DFT results

At the DFT (LDA) level, tetragonal LaCoGe₃ in I4mm shows an electronic DOS in a window of about ±0.2 eV centered on the Fermi energy of 0.366 states/eV per atom.
According to OFR2, Ag2Sn5 in C2/m (on the lattice of Ag2In5) (remark: doubtful) has an electronic DOS in a window of about ±0.2 eV centered on the Fermi energy of 0.417 states/eV per atom.
At the DFT (r2SCAN) level, Lu6O3N2 in C2/m shows a volume of 14 Å^3/atom.
According to hybrid DFT (HSE06), rhombohedral LuOH in R3̄m has a calculated minimum direct band gap of 4.968 eV.